We ran GGA-PBEsol on Pb1 S2 Sn1 (space group C2/m) and found that its lowest zone-centre optic mode frequency (negative when imaginary) is 38.31 cm^-1.
We ran HISS on Ag1 Pd1 Sr2 (space group P4/mmm) and found that its computed bandgap energy is 0.00 eV.